Al$_2$MgSe$_4$ in P-42m, #111 / DFT (PBEsol) / bulk modulus K: 41 GPa